a-Al2O3 with a surface OH coverage of 7.2 per nm², reaction MoCl5 → MoCl4* + Cl* at a full inhibitor layer of hexanethiol (bound by HexSH + OH* → C6H13S* + H2O; 4.5 per nm²), less one molecule per cell,, A = 1.11 nm² per cell | HSE06-D3(BJ)//r²SCAN+rVV10 (remark: not checked against measurements; one patch of a glass that a learned potential made; the slab has a lower form; the top may be a constrained point on the way into the layer) | transition-state energy (relative to the separated reactants): -0.19 eV | activation barrier (from the adsorbed state): 0.72 eV | shift of the transition-state energy by the inhibitor (inhibited less uninhibited surface, each at its best site): 1.77 eV
clean (100)-oriented TiN surface, reaction Ru(EtCp)2 → Ru(EtCp)* + EtCp* (Ru(EtCp)2 = bis(ethylcyclopentadienyl)ruthenium), A = 1.16 nm² per cell | RPBE//r²SCAN+rVV10 (remark: r2SCAN+rVV10 missed its lab check on barriers; a structure isn't fully relaxed) | transition-state energy (relative to the separated reactants): 3.02 eV
a-HfO2 with a surface OH coverage of 6.7 per nm², reaction Hf(NMe2)4 → HfC8H24N4(H)* (in which the surface's O-H bond parts, with what it took from the surface in brackets; Hf(NMe2)4 = tetrakis(dimethylamido)hafnium) at a full inhibitor layer of butylamine (bound by BuNH2 + OH* → C4H10N* + H2O; 4.2 per nm²), less one molecule per cell,, A = 1.19 nm² per cell | ωB97M-V//r²SCAN+rVV10 (remark: not checked against measurements; one patch of a glass that a learned potential made; the top may be a constrained point on the way into the layer) | transition-state energy (relative to the separated reactants): -0.47 eV | shift of the transition-state energy by the inhibitor (inhibited less uninhibited surface, each at its best site): 2.17 eV
a-Si3N4 with 4.3 NH2/nm² and 4.3 NH/nm², reaction [C5H7O2]* + Hf(MeCp)2Me(OMe) → Me* + [C5H7O2]Hf(MeCp)2(OMe) (Hf(MeCp)2Me(OMe) = methoxo(methyl)bis(methylcyclopentadienyl)hafnium) at a full inhibitor layer of acetylacetone (enol) (bound by Hacac + NH2* → C5H7O2* + NH3; 3.4 per nm²), less one molecule per cell,, A = 1.16 nm² per cell | ωB97M-V//r²SCAN+rVV10 (remark: not checked against measurements; a higher saddle may lie on the way; an unconfirmed saddle; its edge-sharing tetrahedra may be unusually reactive; one patch of a glass that a learned potential made; the slab has a lower form) | transition-state energy (relative to the separated reactants): 2.43 eV | activation barrier (from the adsorbed state): 3.52 eV
a-SiO2 with a surface OH coverage of 4.1 per nm², reaction Ru(dmbd)(CO)3 → Ru(dmbd)(CO)2* + CO (Ru(dmbd)(CO)3 = tricarbonyl(2,3-dimethylbutadiene)ruthenium) at a full inhibitor layer of butylphosphonic acid (bound by BuPO3H2 + OH* → PC4H10O3* + H2O; 3.4 per nm²), A = 1.45 nm² per cell | rev-vdW-DF2//r²SCAN+rVV10 (remark: not checked against measurements; from a constrained structure, not a true saddle; one patch of a glass that a learned potential made; the slab has a lower form) | transition-state energy (relative to the separated reactants): 4.89 eV | activation barrier (from the adsorbed state): 5.56 eV
bare Mo(110) slab, reaction Mo(cht)(CO)3 → Mo(cht)(CO)3* (between the inhibitors; Mo(cht)(CO)3 = tricarbonyl(cycloheptatriene)molybdenum) at a full inhibitor layer of bis(dimethylamino)dimethylsilane (bound by SiMe2(NMe2)2 → SiC6H17N2* + ½ H2; 2.0 per nm²), A = 1.54 nm² per cell | r²SCAN+rVV10 (remark: not checked against measurements; the inhibitors move aside, over an unknown barrier; the top may be a constrained point on the way into the layer) | transition-state energy (relative to the separated reactants): 0.32 eV | activation barrier (from the adsorbed state): 1.05 eV
bare Cu(111) slab, reaction C2H3O2* + NH3 → AcOH + NH2* at a full inhibitor layer of acetic acid (bound by AcOH → C2H3O2* + ½ H2; 6.7 per nm²), A = 1.48 nm² per cell | rev-vdW-DF2//r²SCAN+rVV10 (remark: r2SCAN+rVV10 missed its lab check on layers' densities and losses; other bonds change too) | transition-state energy (relative to the separated reactants): 0.39 eV | reaction energy (from the separated reactants to the adsorbed products): 0.39 eV | reaction energy (from the separated reactants to the separated products): 0.78 eV | desorption energy of the gaseous product: 0.39 eV
bare W(110) slab, reaction WCl5 → WCl4* + Cl* at a full inhibitor layer of aniline (bound by aniline → C6H6N* + ½ H2; 2.0 per nm²), less one molecule per cell,, A = 1.48 nm² per cell | rev-vdW-DF2//r²SCAN+rVV10 (remark: not checked against measurements) | transition-state energy (relative to the separated reactants): -5.85 eV | activation barrier (from the adsorbed state): 0.22 eV | reaction energy (from the separated reactants to the adsorbed products): -6.16 eV
Si40C44H60 model of a-SiC:H at 42 at% H, reaction Si-CH3 + H2O → Si-OH + CH4 of one molecule with one Si-CH3 bond, averaged over 3 representative bonds | r²SCAN+rVV10 (remark: barely checked against measurements; the glass is a bond-switching model; probably about 0.2 eV too low, to judge by coupled cluster on molecules) | transition-state energy (relative to the free gas and the empty glass): 2.16 eV | activation barrier (from the molecule's lowest state beside the bond): 2.39 eV
bare Ru(0001), reaction Hf(NO3)4 → Hf(NO3)4* (between the inhibitors) at a full inhibitor layer of acetylacetone (enol) (bound by Hacac → C5H7O2* + ½ H2; 2.5 per nm²), 1.57 nm² cell | rev-vdW-DF2//r²SCAN+rVV10 (remark: not checked against measurements; the inhibitors move aside, over an unknown barrier; the top may be a constrained point on the way into the layer) | transition-state energy (relative to the separated reactants): -0.07 eV
Cu2O(100) surface bearing 5.6 bridging OH groups per nm², representing the native oxide of copper, reaction MoCl5 → MoCl4* + Cl*, A = 1.43 nm² per cell | r²SCAN+rVV10 (remark: this method missed its lab check on barriers; a lower path may exist; a spin crossing wasn't calculated) | transition-state energy (relative to the separated reactants): -2.23 eV
bare Co(0001) slab, reaction Ru(EtCp)2 → Ru(EtCp)* + EtCp* (Ru(EtCp)2 = bis(ethylcyclopentadienyl)ruthenium) at a full inhibitor layer of (dimethylamino)trimethylsilane (bound by SiMe3(NMe2) → SiC5H14N* + ½ H2; 2.0 per nm²), less one molecule per cell,, A = 1.47 nm² per cell | optB88-vdW//r²SCAN+rVV10 (remark: not checked against measurements; from a constrained structure, not a true saddle) | transition-state energy (relative to the separated reactants): -0.25 eV | activation barrier (from the adsorbed state): 1.25 eV | shift of the transition-state energy by the inhibitor (inhibited less uninhibited surface, each at its best site): 0.20 eV
pristine C54-TiSi2(001), reaction Ru(tmm)(CO)3 → Ru(tmm)(CO)2* + CO* (Ru(tmm)(CO)3 = tricarbonyl(trimethylenemethane)ruthenium) at a full inhibitor layer of pyridine (bound by pyridine → C5H4N* + H*; 3.8 per nm²), A = 1.57 nm² per cell | optB88-vdW//r²SCAN+rVV10 (remark: not checked against measurements; from a constrained structure, not a true saddle; the slab has a lower form; the top may be a constrained point on the way into the layer) | transition-state energy (relative to the separated reactants): 1.74 eV | shift of the transition-state energy by the inhibitor (inhibited less uninhibited surface, each at its best site): 3.93 eV
Zr2Al2O7 in non-crystalline form, reaction Al-O + H2O → Al-OH + H-O of one molecule with one Al-O bond, for one 1.81 Å Al–O bond chosen for a low-energy transition state, attacked Al bonded to 5 O, leaving O bonded to 1 Al and 2 Zr at 101° and 125° to that bond | r²SCAN on r²SCAN+rVV10 geometries (remark: barely checked against measurements; a learned potential made the glass; other bonds change too; probably about 0.2 eV too low, to judge by coupled cluster on molecules; the search is unsure in glasses with a metal; the attacked bond doesn't fully break) | transition-state energy (relative to the free gas and the empty glass): 0.46 eV | activation barrier (from the molecule's lowest state beside the bond): 0.17 eV
wurtzite CoO(0001) with 5.7 bridging OH per nm² (a model of cobalt's native oxide), reaction O-H* + HfCl4 → O-HfCl3* + HCl at a full inhibitor layer of acetylacetone (enol) (bound by Hacac + OH* → C5H7O2* + H2O; 2.8 per nm²), 1.40 nm² cell | r²SCAN+rVV10 (remark: not checked against measurements; from a constrained structure, not a true saddle; the products lie above the transition state) | transition-state energy (relative to the separated reactants): -1.47 eV | shift of the transition-state energy by the inhibitor (inhibited less uninhibited surface, each at its best site): 1.04 eV
a-SiOCN containing 11 at.% H (Si40O40N18C10H14 cell), reaction Si-N + HCl → Si-Cl + H-N of one molecule with one Si-N bond, cleavage of one 1.72 Å bond selected for a low-lying TS, attacked Si coordinated to 1 O and 3 N, departing N to 1 H and 2 Si at 116° and 116° relative to the cleaved bond | r²SCAN+rVV10 (remark: barely checked against measurements; the glass is a bond-switching model; probably about 0.2 eV too low, to judge by coupled cluster on molecules; the highest of 2 saddles; the attacked bond doesn't fully break) | transition-state energy (relative to the free gas and the empty glass): -0.48 eV | activation barrier (from the molecule's lowest state beside the bond): 0.07 eV